Computed values

DFT-PBEsol run on monoclinic TiSnS₂Se₂ (P2/m), 2D form, 2 ML finished: computed band gap = 0.00 eV